Simulation summary

compound	case	method	remark	result
reduced-density amorphous InGaZnO₄ (ρ = 4.75 g cm⁻³)	In atom (bonded to 5 O at 2.04 to 2.27 Å), undefected host, quenched structure no. 3	r²SCAN	such values missed their lab check, which had only other elements; a learned potential made the glass	QCC C_Q for In-115 -140 MHz; asymmetry parameter of the nuclear quadrupole interaction 0.33
non-crystalline In–Ga–Zn oxide with [In]:[Ga]:[Zn] = 1:2:1	In atom (with a share of the trapped electrons; neighbours O at 2.10, 2.17, 2.38 and 2.42 Å; nearest metal In at 2.81 Å; 3.99 Å from the defect) at interstitial H (charge -1; as a hydroxyl; nearest metals Zn at 2.3 Å, Zn at 2.4 Å, Ga at 2.5 Å, In at 2.7 Å and In at 3.0 Å)	LAK on r²SCAN geometries	such values missed their lab check, which had only other elements; a learned potential made the glass; metals trap two of the electrons, and in HSE06 such forms are almost never as stable as charge +1	QCC C_Q for In-115 322 MHz; asymmetry parameter of the nuclear quadrupole interaction 0.52
amorphous In-Ga-Zn oxide (In:Ga:Zn = 2:1:1)	In atom (bonded to 6 O at 2.05 to 2.56 Å), defect-free, quenched sample 2	r²SCAN with semicore states	such values missed their lab check, which had only other elements; a learned potential made the glass	QCC C_Q for In-115 290 MHz
non-crystalline In–Ga–Zn oxide with [In]:[Ga]:[Zn] = 4:2:3	In atom (bonded to 5 O; 3.29 Å from the defect) at interstitial H (charge -1; as a hydroxyl; nearest metals Zn at 2.4 Å, In at 2.6 Å, In at 2.6 Å, In at 3.0 Å and In at 3.0 Å)	LAK on r²SCAN geometries	such values missed their lab check, which had only other elements; a learned potential made the glass; it may ionize in a larger cell; metals trap two of the electrons, and in HSE06 such forms are almost never as stable as charge +1; includes a lasting rearrangement of the glass	QCC C_Q for In-115 96 MHz
non-crystalline In–Ga–Zn oxide with [In]:[Ga]:[Zn] = 3:1:2	In atom (bonded to 5 O; 3.58 Å from the defect) at an O vacancy (charge +2; the missing O was bonded to 2 In and 2 Zn; nearest metals Zn at 1.9 Å, In at 2.2 Å, In at 2.3 Å, Zn at 2.5 Å and In at 3.6 Å)	LAK on r²SCAN geometries	such values missed their lab check, which had only other elements; a learned potential made the glass	QCC C_Q for In-115 259 MHz
amorphous In-Ga-Zn oxide (In:Ga:Zn = 1:3:2)	In atom (bonded to 5 O at 2.09 to 2.30 Å), defect-free, quenched sample 3	r²SCAN with semicore states	such values missed their lab check, which had only other elements; a learned potential made the glass; the sign means little, as η is near 1	QCC C_Q for In-115 201 MHz
non-crystalline In–Ga–Zn oxide with [In]:[Ga]:[Zn] = 1:1:2	In atom (bonded to 5 O at 2.08 to 2.16 Å), undefected host, quenched structure no. 3	r²SCAN with semicore states	such values missed their lab check, which had only other elements; a learned potential made the glass	QCC C_Q for In-115 126 MHz
amorphous In-Zn oxide (In:Zn = 5:1)	In atom (with a share of the trapped electrons; neighbours O at 2.09, 2.13, 2.24, 2.30 and 2.48 Å; nearest metal In at 2.82 Å; 5.06 Å from the defect) at interstitial H (charge -1; as a hydroxyl; nearest metals In at 2.4 Å, In at 2.6 Å, In at 2.6 Å, In at 2.9 Å and In at 3.0 Å)	HSE06 on r²SCAN geometries	such values missed their lab check, which had only other elements; a learned potential made the glass; it may ionize in a larger cell; metals trap two of the electrons, and in HSE06 such forms are almost never as stable as charge +1; includes a lasting rearrangement of the glass	QCC C_Q for In-115 276 MHz; asymmetry parameter of the nuclear quadrupole interaction 0.70
non-crystalline In–Ga–Zn oxide with [In]:[Ga]:[Zn] = 5:1:3	In atom (bonded to 6 O; 2.53 Å from the defect) (the higher in coupling of 2 such) at interstitial H (charge +1; as a hydroxyl; nearest metals In at 2.5 Å, In at 2.5 Å, In at 3.0 Å, In at 3.0 Å and In at 3.0 Å)	r²SCAN	such values missed their lab check, which had only other elements; a learned potential made the glass	QCC C_Q for In-115 -76 MHz; asymmetry parameter of the nuclear quadrupole interaction 0.80
amorphous form of In₂O₃	In atom (bonded to 7 O at 2.18 to 2.64 Å), undefected host, quenched structure no. 2	LAK on r²SCAN geometries	such values missed their lab check, which had only other elements; a learned potential made the glass	QCC C_Q for In-115 123 MHz
non-crystalline In–Ga–Zn oxide with [In]:[Ga]:[Zn] = 2:1:3	In atom (with a share of the trapped electrons; neighbours O at 2.07, 2.19, 2.24 and 2.34 Å; nearest metal In at 2.98 Å; 3.42 Å from the defect) at an O vacancy holding one H (charge -1; as H on metal; the missing O was bonded to 2 In and 1 Zn; nearest metals Zn at 1.8 Å, In at 2.1 Å, In at 2.3 Å, In at 3.3 Å and In at 3.4 Å)	r²SCAN	such values missed their lab check, which had only other elements; a learned potential made the glass; metals trap two of the electrons, and in HSE06 such forms are almost never as stable as charge +1; includes a lasting rearrangement of the glass; the sign means little, as η is near 1	QCC C_Q for In-115 -220 MHz; asymmetry parameter of the nuclear quadrupole interaction 0.88
non-crystalline In–Ga–Zn oxide with [In]:[Ga]:[Zn] = 10:1:1	In atom (bonded to 5 O at 2.06 to 2.29 Å), undefected host, quenched structure no. 1	HSE06 on r²SCAN geometries	such values missed their lab check, which had only other elements; a learned potential made the glass; the sign means little, as η is near 1	QCC C_Q for In-115 190 MHz
non-crystalline In–Ga–Zn oxide with [In]:[Ga]:[Zn] = 3:2:1	In atom (bonded to 6 O at 2.07 to 2.41 Å), undefected host, quenched structure no. 2	LAK on r²SCAN geometries	such values missed their lab check, which had only other elements; a learned potential made the glass	QCC C_Q for In-115 268 MHz
indium zinc oxide (amorphous, 2 In per 1 Zn)	In atom (neighbours O at 2.02, 2.08, 2.16 and 2.18 Å; H at 1.85 Å; nearest metal In at 3.17 Å; 1.85 Å from the defect) at an O vacancy holding one H (charge -1; as H on metal; the missing O was bonded to 3 In; nearest metals In at 1.5 Å, In at 2.1 Å, In at 2.4 Å, Zn at 2.4 Å and In at 3.6 Å)	LAK on r²SCAN geometries	such values missed their lab check, which had only other elements; a learned potential made the glass; it may ionize in a larger cell; metals trap two of the electrons, and in HSE06 such forms are almost never as stable as charge +1; includes a lasting rearrangement of the glass	QCC C_Q for In-115 216 MHz; asymmetry parameter of the nuclear quadrupole interaction 0.71
non-crystalline In–Ga–Zn oxide with [In]:[Ga]:[Zn] = 3:1:1	In atom (bonded to 6 O; 2.71 Å from the defect) at interstitial H (charge +1; as a hydroxyl; nearest metals In at 2.6 Å, In at 2.7 Å, In at 2.8 Å, Ga at 2.8 Å and In at 3.0 Å)	LAK on r²SCAN geometries	such values missed their lab check, which had only other elements; a learned potential made the glass	QCC C_Q for In-115 -83 MHz
amorphous In-Ga oxide (In:Ga = 1:1)	In atom (bonded to 6 O; 3.99 Å from the defect) at an O vacancy holding two H (charge +2; as one H on metal and a hydroxyl; the missing O was bonded to 2 In and 1 Ga; nearest metals Ga at 1.9 Å, In at 2.3 Å, In at 2.3 Å, Ga at 3.6 Å and In at 3.7 Å)	r²SCAN	such values missed their lab check, which had only other elements; a learned potential made the glass; the sign means little, as η is near 1	QCC C_Q for In-115 175 MHz; asymmetry parameter of the nuclear quadrupole interaction 0.94
amorphous In-Ga-Zn oxide (In:Ga:Zn = 4:1:1)	In atom (bonded to 5 O at 2.09 to 2.24 Å), defect-free, quenched sample 4	LAK on r²SCAN geometries	such values missed their lab check, which had only other elements; a learned potential made the glass	QCC C_Q for In-115 182 MHz
non-crystalline In–Ga–Zn oxide with [In]:[Ga]:[Zn] = 2:2:1	In atom (bonded to 6 O at 2.12 to 2.63 Å), undefected host, quenched structure no. 6	HSE06 on r²SCAN geometries	such values missed their lab check, which had only other elements; a learned potential made the glass; the sign means little, as η is near 1	QCC C_Q for In-115 217 MHz